Calculated properties

Cu on Zn's site in wurtzite ZnO (P63mc) (charge 0, spin 1/2, about Cs symmetry, nucleus: Zn with 4 O at 1.96 to 1.99 Å, 3.17 Å from the atom with the most spin, mean of 2 alike) was studied in PBEsol on HSE06 geometries (remark: not a gapped ground state in this method; its structure isn't quite that of the measured centre), where its ⁶⁷Zn quadrupolar coupling constant CQ equals -4.21 MHz and its ∫(ρ↑ − ρ↓) dV over the atom's Voronoi cell equals 0.004 electrons.

Within PBEsol on HSE06 geometries, an antimony substitutional on gallium in InGaZnO4 (P2/m, no. 10) (Ga and Zn ordered in rows, charge +1, spin 1/2, about Cs symmetry, nucleus: Zn with 4 O at 1.95 to 2.03 Å, 3.25 Å from the atom with the most spin, mean of 2 alike) (remark: this charge is never the stable one) is found to have a ⁶⁷Zn quadrupolar coupling constant CQ of 11.2 MHz and a ∫(ρ↑ − ρ↓) dV over the atom's Voronoi cell of 0.012 electrons.